Simulation summary

| compound | symmetry | system | method | Young's modulus (at small strain) [GPa] |
|---|---|---|---|---|
| tetragonal SiO2 | P42/mnm, #136 | rutile type, tensile loading in the [001] direction, transverse and shear stresses relaxed | DFT (r2SCAN) | 648 |
| cubic Ru | Fm-3m, #225 | under uniaxial tension along [110], all other stress components relaxed | DFT (r2SCAN) | 509 |